Computed values

formula, space group, system, functional, remark, specific surface energy [J/m^2], measured
epsilon-Ti2N, P42/mnm, "(001) surface, 7.5 Å film", PET-OMAD-S (machine-learned potential), -, 2.72, -
FeB-type TiSi, Pnma, "(100) surface, 16.1 Å film", CHGNet 0.3.0 (machine-learned potential), -, 1.57, -
N1 Ti1 Zr1, Pmn2₁, "(100) surface plane, 7.9 Å thick", PET-OMat-S (machine-learned potential), -, 2.08, -
Au1 Cu1 In1, Cmcm, "(001) surface plane, 6.8 Å thick", SevenNet-l3i5 (machine-learned potential), -, 0.76, -
Al2 Co1, P2/m, "(001) surface plane, 19.0 Å thick", RPBE, doubtful: it includes the strain energy of another functional's geometry, 1.61, -
Pd4 S1, P4̄2₁c, "(100) surface plane, 10.2 Å thick", r2SCAN, doubtful: it includes the strain energy of another functional's geometry, 1.49, -
As1 Br1 Cu2, P3m1, "(112̄0) surface plane, 8.9 Å thick", RPBE, doubtful: it includes the strain energy of another functional's geometry, 0.05, -
In1 La1 Rh2 Sb1, I4mm, "(100) surface plane, 6.6 Å thick", PET-OMat-S (machine-learned potential), -, 0.99, -
Al1 Ga1 N2, P3m1, "(112̄0) surface plane, 9.5 Å thick", r²SCAN+rVV10, doubtful: it includes the strain energy of another functional's geometry, 2.37, -
c-BP, -, "(110) surface plane, 20.9 Å thick", MACE-MPA-0 (machine-learned potential), -, 1.70, -
B3 AlP, -, "(110) surface plane, 11.7 Å thick", PBE, -, 0.90, -
Al1 As1 Ga1 N1, R3m, "(112̄0) surface plane, 7.1 Å thick", PBEsol, -, 0.31, -
C1 Ge2 Si3, Imm2, "(100) surface plane, 5.4 Å thick", PBE, doubtful: it includes the strain energy of another functional's geometry, 1.05, -
beta-tin Si, -, "(001) surface plane, 9.8 Å thick", RPBE, -, 0.80, Si (Fd-3m): surface energy = 1.23 J/m² ({111} implied)
C2 Nb1 W1, P4/mmm, "(110) surface plane, 4.4 Å thick", PBE, doubtful: it includes the strain energy of another functional's geometry, 1.39, -
As1 Fe1 Na1, P4/nmm, "(100) surface plane, 9.7 Å thick", PBE, doubtful: it includes the strain energy of another functional's geometry, 0.98, -